First-principles data

| Formula | System | Theory | Remark | Result |
|---|---|---|---|---|
| methylated amorphous SiO2 (a model of SiOCH), with 2.8 Si-CH3 and 1.4 OH per nm², carrying the product of Mo(CO)6 → Mo(CO)5* + CO | reaction Mo(CO)5* + H2 → Mo(CO)4(H2)* + CO, in-plane cell area 1.45 nm², pressure of the gas 10 Pa | transition-state theory on HSE06-D3(BJ)//r2SCAN+rVV10 | not checked against measurements; one patch of a glass that a learned potential made; the ligand could probably leave far faster unaided; the slab may have a lower form | common logarithm of the net per-site reaction rate in s⁻¹ at 150 °C, competition from other reactions ignored -8.7; common logarithm of the net per-site reaction rate in s⁻¹ at 250 °C, competition from other reactions ignored -5.7; common logarithm of the net per-site reaction rate in s⁻¹ at 350 °C, competition from other reactions ignored -3.7; common logarithm of the net per-site reaction rate in s⁻¹ at 450 °C, competition from other reactions ignored -2.3 |
| amorphous HfO2 surface bearing 6.7 OH groups per nm² | reaction O-H* + HfCpCl3 → O-HfCl3* + CpH (HfCpCl3 = trichloro(cyclopentadienyl)hafnium) at a full inhibitor layer of acetylacetone (enol) (bound by Hacac + OH* → C5H7O2* + H2O; 3.3 per nm²), less one molecule per cell,, in-plane cell area 1.19 nm², pressure of the gas 10 Pa | transition-state theory on HSE06-D3(BJ)//r2SCAN+rVV10 | not checked against measurements; one patch of a glass that a learned potential made; with estimated vibrations | common logarithm of the net per-site reaction rate in s⁻¹ at 150 °C, competition from other reactions ignored -11.6; common logarithm of the net per-site reaction rate in s⁻¹ at 250 °C, competition from other reactions ignored -9.7; common logarithm of the net per-site reaction rate in s⁻¹ at 350 °C, competition from other reactions ignored -8.5 |
| clean TiN(100) surface | reaction Ru(acac)2(CO)2 → C12H13O6Ru* + H* (by C-H scission, with the H going to the surface's N; Ru(acac)2(CO)2 = bis(acetylacetonato)dicarbonylruthenium) at a full inhibitor layer of bis(dimethylamino)dimethylsilane (bound by SiMe2(NMe2)2 → SiC4H12N* + C2H6N*; 1.1 per nm²), in-plane cell area 1.78 nm², pressure of the gas 10 Pa | transition-state theory on r2SCAN+rVV10 | not checked against measurements; the product can fall back, so it assumes a further step that takes 1 s; with estimated vibrations | common logarithm of the net per-site reaction rate in s⁻¹ at 150 °C, competition from other reactions ignored -19.8; common logarithm of the net per-site reaction rate in s⁻¹ at 250 °C, competition from other reactions ignored -19.6; common logarithm of the net per-site reaction rate in s⁻¹ at 350 °C, competition from other reactions ignored -19.4 |
| clean W(110) | reaction SiH3(NSi2H6) → SiH3* + NSi2H6* at a full inhibitor layer of butanethiol (bound by BuSH → C4H9S* + ½ H2; 6.1 per nm²), less one molecule per cell,, in-plane cell area 1.48 nm², pressure of the gas 10 Pa | transition-state theory on rev-vdW-DF2//r2SCAN+rVV10 | not checked against measurements; from a constrained structure, not a true saddle; its electronic state is in doubt; other bonds change too; the inhibitors move aside, over an unknown barrier; the reference layer relaxed to a lower form; the top may be a constrained point on the way into the layer; with estimated vibrations | common logarithm of the net per-site reaction rate in s⁻¹ at 150 °C, competition from other reactions ignored -7.4; common logarithm of the net per-site reaction rate in s⁻¹ at 250 °C, competition from other reactions ignored -6.0; common logarithm of the net per-site reaction rate in s⁻¹ at 350 °C, competition from other reactions ignored -5.0 |
| (2×2) oxygen-covered Ru(0001) surface (¼ ML in threefold hcp sites) | reaction HfCl4 → HfCl3* + Cl* at a full inhibitor layer of (dimethylamino)trimethylsilane (bound by SiMe3(NMe2) → SiC3H9* + C2H6N*; 1.1 per nm²), in-plane cell area 1.76 nm², pressure of the gas 10 Pa | transition-state theory on optB88-vdW//r2SCAN+rVV10 | not checked against measurements; the product can fall back, so it assumes a further step that takes 1 s; with estimated vibrations | common logarithm of the net per-site reaction rate in s⁻¹ at 150 °C, competition from other reactions ignored -3.4; common logarithm of the net per-site reaction rate in s⁻¹ at 250 °C, competition from other reactions ignored -2.7; common logarithm of the net per-site reaction rate in s⁻¹ at 350 °C, competition from other reactions ignored -2.2 |